H/β-Si3N4(0001) (reconstructed, no other adsorbates, H coverage 9.3 nm⁻²), removal of one surface atom as NH3(g), 1.50 nm^2 surface supercell / rev-vdW-DF2//r2SCAN+rVV10 (remark: not checked against measurements; a rebuilt layer, which a real surface needn't reach; an upper bound) / removal energy (at the easiest site found, with any ligands taken from the surface) 5.07 eV
unfunctionalized RuO2(110), ordered monolayer of the thiol C18H38S (R-SH → RS* + H*, R = octadecyl, H* on a surface anion), grafting density 3.4 molecules/nm², 2 per simulation cell / BEEF-vdW on rev-vdW-DF2 geometries (remark: not checked against measurements; r2SCAN+rVV10's magnetism here may be an artefact; without spin, though the layer may be magnetic) / reaction energy per molecule (from the uncoated surface and the gas, negative if favourable) -2.76 eV
MgO [Fm-3m], B on Mg's site next to Ti on Mg's site, charge +1, spin 1, about C1 symmetry, nucleus: Ti with 6 O at 2.08 to 2.25 Å, part of the defect and with the most spin / r2SCAN on HSE06 geometries (remark: transition-metal guests' couplings missed their lab check; much of the isotropic part may be the PAW potential's error; the orbital term is left out, and may be large; in a test radical the isotropic part was over 25% off the all-electron value) / isotropic ⁴⁷Ti hyperfine coupling a 20.2 MHz
second intermediate (Int2) for OH⁻ attack on SiF3-OSi(OH)3 (a cluster representing SiO2) leading to Si–O bond rupture in water, 1 further explicit water, etchant at 1 mol/L, associative path; at this point: adduct / ωB97M-V/SMD//B3LYP-D4 / Si-O Wiberg bond order (bond to the leaving group) 0.60 / intrinsic atomic orbital charge on the central Si 1.95 e / intrinsic atomic orbital charge on the leaving O -1.04 e
Si₂Ge≡Ge• centre near the SiO2/relaxed Si0.5Ge0.5(001) interface, 0.5 Å into the Si0.5Ge0.5 from interface 2, total charge 0, reaction: Ge-H + HF → Ge-F + H2 / r2SCAN + harmonic transition-state theory (remark: one path at one site in one model; only H's modes are counted; no tunnelling; not checked against measurements) / kinetic isotope effect on the forward rate, hydrogen over deuterium (at 125 °C) 3.2 / kinetic isotope effect on the forward rate, hydrogen over deuterium (at 400 °C) 2.1
MoO2Br2* → MoOBr2* + O* on Mo(110) precovered with 10.7 NH/nm², cell cross-section 1.12 nm^2 / r2SCAN+rVV10//rev-vdW-DF2 (remark: the same calculation in rev-vdW-DF2 missed its lab check on clean surfaces' barriers; the barrier may be far too high, as the path may not begin at the reactant's lowest pose; the layer rearranges into a higher form than its reference, and a lower one may exist) / energy of the transition state relative to the gas-phase reactant -2.34 eV / energy of the transition state less that on the clean surface, both relative to the gas 3.37 eV
amorphous oxide of Ga and Zn in the atomic ratio 5:1, O vacancy holding two H (charge +1; as two H on metals; the missing O was bonded to 2 Ga and 1 Zn; nearest metals Ga at 1.8 Å, Ga at 2.2 Å, Zn at 2.3 Å, Ga at 2.9 Å and Ga at 3.2 Å) / r2SCAN meta-GGA (remark: not checked against measurements; a learned potential made the glass; the structure isn't a minimum in HSE06; this form is never the stable one in HSE06) / standard deviation of the whole ESR pattern from In, Ga and H hyperfine splittings 19.6 mT / standard deviation of the whole ESR pattern from In, Ga and H hyperfine splittings (without the nucleus that adds most) 9.7 mT / participation ratio of the spin (as a share of a cell of about 170 atoms) 0.030
hydroxylated rutile SnO2(110), with 4.7 terminal OH and 4.7 bridging OH per nm², after replacing 0.8 OH per nm² by Br, reaction OH(surface) + 1/2 Br2(g) → Br(surface) + 1/2 O2(g) + 1/2 H2(g), 1.29 nm² cell / RPBE//r2SCAN+rVV10 (remark: not checked against measurements; sensitive to the slab's thickness) / mean reaction energy (from zero up to this coverage) 1.52 eV
gaseous SiMe3(SMe), name: (methanethiolato)trimethylsilane / G0W0@ωB97X-D3(BJ)//ωB97X-D3(BJ) / binding energy of occupied level 1 (counted from the highest, with levels of like energy grouped) 8.9 eV / binding energy of occupied level 2 (counted from the highest, with levels of like energy grouped) 10.4 eV / binding energy of occupied level 3 (counted from the highest, with levels of like energy grouped) 11.2 eV / binding energy of occupied level 4 (counted from the highest, with levels of like energy grouped) 12.5 eV / binding energy of occupied level 5 (counted from the highest, with levels of like energy grouped) 13.8 eV / binding energy of occupied level 6 (counted from the highest, with levels of like energy grouped) 14.0 eV
bare rutile GeO2(110), etch step CH2F2(g) → CH2F (on 1 O) + F (on 1 Ge) (CH2F2 breaking its C-F bond), 1.07 nm² cell / transition-state theory on rev-vdW-DF2//r2SCAN+rVV10 (remark: not checked against measurements; sensitive to the slab's thickness) / log10 of the rate of crossing the barrier in s⁻¹ (from the gas at 1 Torr, per free site, 25 °C) -9.5 / log10 of the rate of crossing the barrier in s⁻¹ (from the gas at 1 Torr, per free site, 250 °C) -5.0 / log10 of the rate of crossing the barrier in s⁻¹ (from the gas at 1 Torr, per free site, 600 °C) -2.4 / log10 of the rate constant of crossing the barrier in s⁻¹ (from the adsorbed state, 25 °C) -7.5 / log10 of the rate constant of crossing the barrier in s⁻¹ (from the adsorbed state, 250 °C) 1.0 / log10 of the rate constant of crossing the barrier in s⁻¹ (from the adsorbed state, 600 °C) 5.6
amorphous oxide of In and Ga in the atomic ratio 3:1, In atom (neighbours O at 2.15, 2.18, 2.20, 2.21, 2.38 and 2.40 Å; nearest metal Ga at 3.11 Å; 4.97 Å from the defect) at an O vacancy with one H 2.6 Å away (charge 0; as H on metal; the missing O was bonded to 2 In and 1 Ga; the metals nearest to the vacant site are Ga at 1.9 Å, In at 2.3 Å, In at 2.3 Å, Ga at 3.0 Å and In at 3.4 Å) / HSE06 on r2SCAN geometries (remark: not checked against measurements; a learned potential made the glass; this method's Ga and In couplings were 30 to 70% too small in two measured radicals; the isotropic part lacks core polarization; this form is never the stable one in HSE06) / isotropic ¹¹⁵In hyperfine coupling 37.4 MHz / principal ¹¹⁵In hyperfine value (smallest in size) 36.2 MHz / principal ¹¹⁵In hyperfine value (middle in size) 36.7 MHz / principal ¹¹⁵In hyperfine value (largest in size) 39.1 MHz
amorphous InGaZnO4 surface model (OH coverage = 6.9 nm⁻²), band of the symmetric Ga-O stretch of OH bonded to Ga and W (mixed with the bend of OH bonded to Ga and W; one mode per cell) at the reacting site after the step O-WF5* + H2O → O-WF4(OH)* + HF (earlier: WF6 binds at O-H and loses F as HF), supercell cross-section 1.2 nm² / r2SCAN+rVV10 (remark: not checked against measurements; one small patch, and a learned potential made the glass; the product may have lower forms) / infrared intensity (per cell, field normal to the surface) 5.0 km/mol
near-interfacial C_i defect in the Al2O3-on-4H-SiC(0001) structure, Al2O3/4H-SiC(000-1) C-face interface 2, 4.0 Å into the amorphous Al2O3, neighbours 1 Al, 2 O at q = +2 and 5 Al at q = -4 / HSE06 hybrid DFT (remark: one site in one model; a metastable level; includes a wider rearrangement of the stack; not converged with the cell's size; this method missed its lab check; includes rebonding) / vertical level above valence band of 4H-SiC (charge +1 to 0) 3.15 eV / relaxation energy after the vertical transition (charge +1 to 0) 2.55 eV / mass-weighted displacement ΔQ between the charge states (+1/0) 16.3 amu^½ Å
bare Rh(111), band of the antisymmetric N-C stretch of CH3 bonded to N (mixed with the rock of CH3 bonded to N; the lower in wavenumber of 2 such; one mode per cell) at the reacting site before the step NMe2* + H* → HNMe2 (earlier: HNMe2 dissociates at a bond to H), 1.0 nm² cell / r2SCAN+rVV10 / mean length of the stretching bonds 1.466 Å / Cartesian force constant between the bond's two atoms (along the bond) 17.9 eV/Å² / share of the named motion in the band 47 %
the reaction Ni(cyclo[CCHCHCHCH])* → Ni* + cyclo[CCHCHCHCH]* on Ni/Si-terminated NiSi(010) (axes b < a < c) / r2SCAN+rVV10//rev-vdW-DF2 (remark: the same calculation in rev-vdW-DF2 missed its lab check; the saddle has no imaginary mode on a rigid slab) / activation barrier from the adsorbed reactant 0.50 eV
Ge(100)-(2×1):H,SH in which every dimer carries one SH and one H and every SH sits on the same side of the row, etch step (*Ge)2(*GeH)Ge(SH) + HF(g) → (*Ge)2GeF(SH) + *GeH2 (HF breaking the Ge-Ge dimer bond), site Ge, bonds at the start: S 2.26 Å, Ge 2.45 Å, Ge 2.46 Å, Ge 2.50 Å, 1.28 nm² cell / HSE06-D3(BJ)//r2SCAN+rVV10 with a ωB97M-V cluster correction (remark: not checked against measurements) / adsorption energy before reaction (negative if bound) -0.41 eV / reaction energy (from the separated reactants to the product) -0.43 eV
wurtzite gallium nitride [P6_3mc], Ga-site Fe adjacent to an interstitial F atom (Fe(Ga)–F(i)), spin state with total moment 4 μB for defect charge 0 and 5 μB for defect charge -1 / DD-r2SCAN (remark: the same atoms are lower as another defect; such values missed their lab check) / relaxation energy (charge 0, from the geometry of charge -1) 0.56 eV / Huang Rhys factor (charge 0, from the geometry of charge -1) 9.6 / effective phonon energy (charge 0, along the 0/-1 configuration coordinate) 52 meV / relaxation energy (charge -1, from the geometry of charge 0) 0.67 eV / Huang Rhys factor (charge -1, from the geometry of charge 0) 12 / effective phonon energy (charge -1, along the 0/-1 configuration coordinate) 52 meV
solid C6H17BClN (SMILES CC[N+]([BH2-]Cl)(CC)CC), molecular crystal, space group P21, 2 formula units per primitive cell / rev-vdW-DF2 / density 1.186 g/cm³ / lattice constant along the unique axis 10.599 Å / lowest optical phonon wavenumber at Γ 53 cm-1
an O vacancy near the interface of amorphous SiO2 on monolayer MoS2, 7.5 Å into the amorphous SiO2 from interface 1, at a site bonded to 2 Si / HISS (remark: one site in one model; a metastable level in HSE06; includes a wider rearrangement of the stack; not converged with the cell's size; the same calculation in HSE06 missed its lab check) / transition level above valence band of monolayer MoS2 (+2/+1) 1.34 eV
bare Ir(111), Cl atom (in Cl3Mo; bonded to Mo) of the adsorbed product of the step MoCl4* → MoCl3* + Cl* (earlier: MoCl5 dissociates at its bond to Cl), coverage 0.98 per nm² / r2SCAN ΔSCF on r2SCAN+rVV10 geometries (remark: not checked against measurements; the product may have lower forms) / initial-state part of the Cl 2p3/2 shift (relative to Cl bonded to H in gaseous HCl, after adding the adsorbate-free surface's work function) -0.59 eV
am-SiO2 with a surface OH concentration of 4.1 per nm², B atom (in BHO; bonded to O, and to 2 O of the surface) of the adsorbed product of the step O-H* + O-B(OH)2* → (O)2B(OH)* + H2O (earlier: BCl3 binds at O-H and loses Cl as HCl, then H2O replaces the grafted group's Cl with OH, releasing HCl (twice)), θ = 0.69 nm⁻² / PBEsol ΔSCF on r2SCAN+rVV10 geometries (remark: its lab check passed, but had no case like this; one small patch, and a learned potential made the glass; the surface is metastable, as it has a lower form; the product may have lower forms) / core-level B 1s binding energy (from the vacuum level of the adsorbate-free surface, calibrated to one measured line) 199.10 eV
am-HfO2 with a surface OH concentration of 6.7 per nm², surface Hf atom (bonded to 6 O, and to Br of the adsorbate; 3.1 Å below the adsorbate-free surface's top heavy atom) beside intact adsorbed SiBr4, θ = 0.84 nm⁻² / r2SCAN+rVV10 (remark: one small patch, and a learned potential made the glass; at best metastable, as a reacted form is lower) / shortest bond length Hf-O 2.05 Å / longest bond length Hf-O 2.20 Å / bond length Hf-Br (to the adsorbate) 2.87 Å
normal As-As bond with an extra N atom near the Al2O3/In0.5Ga0.5As(001) interface with As termination, 1.2 Å below the upper Al2O3/As-terminated In0.5Ga0.5As(001) interface (interface 1), in the In0.5Ga0.5As / r2SCAN meta-GGA (remark: one site in one model; shallow levels aren't counted) / stable charge across the gap of In0.5Ga0.5As -1 e
surface-hydroxylated m-ZrO2(-111) (4.5 OH_br/nm²), surface O atom (bonded to 3 Zr, and to Al of the adsorbate; 0.8 Å below the adsorbate-free surface's top heavy atom) beside intact adsorbed AlCl3, θ = 0.75 nm⁻² / HSE06 ΔSCF on r2SCAN+rVV10 geometries (remark: its lab check passed, but had no case like this; a bond of the surface opens) / core-level O 1s binding energy (from the vacuum level of the adsorbate-free surface, calibrated to one measured line) 534.85 eV / core-level O 1s binding-energy shift (relative to the substrate's own line) 0.22 eV